Simulation summary

crystal  symmetry  theory  remark  result
AgIn<sub>2</sub>SbTe<sub>2</sub>  Cmc2<sub>1</sub>, no. 36  r²SCAN+SOC  The undoped crystal's own electrons and holes change the coefficient by 10 μV/K or more up to 10¹⁸ per cm³ at 300 K, up to 10¹⁹ at 600 K and up to 10²⁰ at 900 K, and the second set's often at heavier doping and lower temperature too. Those values, of which some even have their sign reversed, hang on the gap, and on giving electrons and holes the same relaxation time. r2SCAN usually makes a gap too narrow. HSE06 gives these bands a gap of 0.35 eV  undoped carriers of each sign (300 K) 1.1e+17 per cm³; undoped carriers of each sign (600 K) 1.8e+18 per cm³; undoped carriers of each sign (900 K) 8.2e+18 per cm³
ScV<sub>2</sub>O<sub>6</sub>  Cm, no. 8  r²SCAN+U  without LO-TO splitting  highest zone-center phonon 896 cm⁻¹